{"formula": "Ba3Yb2O5Cl2", "sg": "I4/mmm, no. 139", "xc": "r2SCAN", "energy separation to the next valence band of the same spin [eV]": 0.02}
{"formula": "Rb3CuMg2Cl9", "sg": "C2/m, no. 12", "xc": "r2SCAN+rVV10", "energy separation to the next valence band of the same spin [eV]": 0.35}
{"formula": "Sr3Ag2Fe2O5Se2", "sg": "I4/mmm", "xc": "r2SCAN", "energy separation to the next valence band of the same spin [eV]": 0.00}
{"formula": "K2ScCrSe4", "sg": "P2/m, no. 10", "xc": "r2SCAN+rVV10", "energy separation to the next valence band of the same spin [eV]": 0.00}
{"formula": "AgAuHF6", "sg": "P1", "xc": "r2SCAN", "energy separation to the next valence band of the same spin [eV]": 0.08}
{"formula": "Cs2GdScS4", "sg": "P-3m1, no. 164", "xc": "r2SCAN+rVV10", "energy separation to the next valence band of the same spin [eV]": 0.00}
{"formula": "Sr2Cu(PO4)2", "sg": "C2/m, no. 12", "xc": "r2SCAN", "energy separation to the next valence band of the same spin [eV]": 0.44}
{"formula": "Gd2UN4", "sg": "Pbam, no. 55", "xc": "r2SCAN", "energy separation to the next valence band of the same spin [eV]": 0.19}
{"formula": "Li5WBr8", "sg": "Cmmm", "xc": "r2SCAN+U", "energy separation to the next valence band of the same spin [eV]": 0.03}
{"formula": "LiCo(SeO4)2", "sg": "C2/m, no. 12", "xc": "r2SCAN+U", "energy separation to the next valence band of the same spin [eV]": 0.12}
{"formula": "Na3Cd2TcO6", "sg": "C2/m, no. 12", "xc": "r2SCAN", "energy separation to the next valence band of the same spin [eV]": 0.00}
{"formula": "quadruple perovskite GdCu3Fe4O12", "xc": "r2SCAN+U", "energy separation to the next valence band of the same spin [eV]": 0.00}